DFT results

ScGa2InO6 (C2/c) by MACE-MPA-0 (machine-learned potential) → elastic Debye temperature 485.0 K
Cs2Pb2IBr5 (Cm) by DFT-r2SCAN → elastic Debye temperature 115.3 K
monoclinic NaHfZr₂O₆ (No. 8) by SevenNet-0 (machine-learned potential) → elastic Debye temperature 371.8 K
monoclinic Sn₂SiGeO₈ (No. 5) by MACE-MPA-0 (machine-learned potential) → elastic Debye temperature 282.0 K
tetragonal MgCdPbHgSe₄ (No. 82) by PET-OMat-S (machine-learned potential) → elastic Debye temperature 128.9 K
orthorhombic Ta₃GaN (No. 63) by DFT-PBEsol → elastic Debye temperature 370.0 K
rhombohedral KRb₂TiCl₆ (No. 148) by PET-OMat-S (machine-learned potential) → elastic Debye temperature 117.8 K
Y3Zn (Cmmm) by DFT-r2SCAN → elastic Debye temperature 253.3 K